Computed values

| crystal | system | method | remark | result |
|---|---|---|---|---|
| elementary step SiC(CH$_{3}$)(NCH$_{3}$)$_{2}$* → Me-amd* + Si* on Ru(10$\bar{1}$1) (Me-amd = N,N'-dimethylacetamidinate) | Me-amd: N,N'-dimethylacetamidinate | optB88-vdW//rev-vdW-DF2 | not checked against measurements | energy of reaction with all species adsorbed separately -1.48 eV |
| elementary step CHCHCHCCH* → CHCHCHC* + CH* on CoSi(100) with mixed Co/Si termination | - | r2SCAN+rVV10//rev-vdW-DF2 | not checked against measurements; the slab's lower magnetic state isn't used | energy of reaction with all species adsorbed separately -0.32 eV |
| reaction MoBr4* + SiCl3* → MoBr3* + SiBrCl3* on Mo/Si-terminated tetragonal MoSi2(110) | - | optB88-vdW//rev-vdW-DF2 | this method puts whole depositions too far uphill | energy of reaction with all species adsorbed separately 0.75 eV |
| the reaction Al(CH3)2F* → Al(CH3)2* + F* on Al-terminated RuAl(100) | - | RPBE//rev-vdW-DF2 | this method puts whole depositions too far uphill | energy of reaction with all species adsorbed separately 0.64 eV |
| AlCl_ads + H_ads → Al_ads + HCl_ads on the (111) surface of nickel | - | optB88-vdW//rev-vdW-DF2 | this method puts whole depositions too far uphill | energy of reaction with all species adsorbed separately 2.21 eV |
| Al(N(CH$_{3}$)$_{2}$)2Cl* → Al(N(CH$_{3}$)$_{2}$)Cl* + N(CH$_{3}$)$_{2}$* on the Al-terminated γ-TiAl(110) surface | - | optB88-vdW//rev-vdW-DF2 | this method puts whole depositions too far uphill | energy of reaction with all species adsorbed separately 0.17 eV |
| the reaction H2* + F* → HF* + H* on Ir(111) | - | rev-vdW-DF2 | not checked against measurements | energy of reaction with all species adsorbed separately -0.87 eV |
| amorphous SiO$_{2}$ surface bearing 4.1 OH groups per nm² | reaction WF6 → WF5* + F* at a full inhibitor layer of (dimethylamino)trimethylsilane (bound by SiMe3(NMe2) + H* → SiC3H9* + C2H7N; 2.8 per nm²), less one molecule per cell,, 1.45 nm² cell | r2SCAN+rVV10 | not checked against measurements; one patch of a glass that a learned potential made; the slab has a lower form | reaction energy from the separated reactants to the adsorbed products -0.67 eV |